| formula | symmetry | system | method | remark | electron effective mass [m_e] |
|---|---|---|---|---|---|
| LaY$_3$Ge$_2$Mo$_2$O$_{16}$ | C2, no. 5 | - | DFT (r2SCAN) | doubtful | 2.37 |
| CaMoO4 | I41/a | at 16 GPa | DFT (PBEsol) | - | 3.52 |
| C$_{32}$H$_{34}$N$_2$O$_2$Te$_2$ | P-1, no. 2 | - | HSE06+D3(BJ) | - | 2.46 |
| InSbSe$_2$ | C2/m, no. 12 | - | DFT (r2SCAN) | - | 0.12 |
| CH$_3$N$_3$O$_2$Se | P-1, no. 2 | - | rVV10 | - | 2.69 |
| TeSe3O | P1 | +1.5% biaxial strain in the (001) plane | DFT (PBEsol) | doubtful | 0.82 |
| H$_2$Ca$_2$O$_3$ | P-3m1, no. 164 | +1.6% [11-20] uniaxial strain | rev-vdW-DF2 | - | 0.52 |
| Pb$_2$HgS$_2$Te | Cm, no. 8 | - | TASK | - | 0.26 |
| LaCdPS | R-3m, no. 166 | [0001]–[1-100] shear strain: +1.8% | DFT (PBEsol) | - | 0.18 |
| Ba$_2$SrTi$_3$O$_9$ | Amm2, no. 38 | -1.5% biaxial strain parallel to (010) | DFT (PBEsol) | - | 0.62 |
| Na$_4$CuI$_5$ | R-3m, no. 166 | - | mBJ | - | 0.74 |
| Ba$_2$SiS$_4$ | Ama2, no. 40 | - | DFT (r2SCAN) | - | 0.89 |
| Cu4Sb4Se3STe4 | Pm | -1% biaxial strain in the (001) plane | r2SCAN+D3(BJ) | - | 0.13 |
| ordered Mo$_{0.25}$W$_{0.75}$Te$_2$ | Imm2, no. 44 | -1% biaxial strain parallel to (010) | r2SCAN+rVV10 | doubtful | 0.44 |
| Rb$_2$AgRhF$_6$ | Fm-3m, no. 225 | - | hybrid DFT (HSE06) | - | 0.87 |
| ordered K$_{0.5}$Rb$_{0.5}$CdIrCl$_6$ | C2, no. 5 | +2% strain along the [100] axis, no transverse cell relaxation | DFT (PBEsol) | doubtful | 4.80 |